When HfInIrRh (I-4m2) is calculated with r2SCAN, the formation energy is -0.83 eV/atom.
We ran r2SCAN+U on BaF8FeSn2 (P-1) and found that its field gradient Vzz (Sn) is -20.6 ×10²¹ V/m² and its field gradient's asymmetry (Sn) is 0.23.
We ran r2SCAN+U on CoTi2O5 (cobalt dititanate) (C2/c) and found that its Curie Weiss temperature is -8.5 K.
When CsLi2UBr6 (C2/c) is calculated with r2SCAN+U, the quadrupole coupling size (Li) is 0.027 MHz and the highest NQR line (Li) is 0.014 MHz.